At the r2SCAN+rVV10 level, Cs2Hf15Al3Bi6 (space group P-3m1) shows a formation enthalpy of -0.3 eV/atom.
At the r2SCAN level, Hf3Re2In (space group P4/mmm) shows a formation enthalpy of -0.4 eV/atom.
According to r2SCAN+rVV10, KTh2Ga2Sn2N2 (space group R-3m) has a formation enthalpy of -0.8 eV/atom.
At the r2SCAN+rVV10 level, Be2SnSiAs4 (space group I-4) shows a formation enthalpy of -0.3 eV/atom.
According to r2SCAN, KCa2W2ReO12 (space group C2/c) has a formation enthalpy of -2.6 eV/atom.
At the r2SCAN level, YbV31C31H (space group C2/m) shows a formation enthalpy of -0.5 eV/atom.
At the r2SCAN+rVV10 level, Cs3BC7 (space group R-3m) shows a formation enthalpy of -0.1 eV/atom.
According to r2SCAN+U+rVV10, TiMoSiO4(PO4)2 (space group P-1) has a formation enthalpy of -2.5 eV/atom.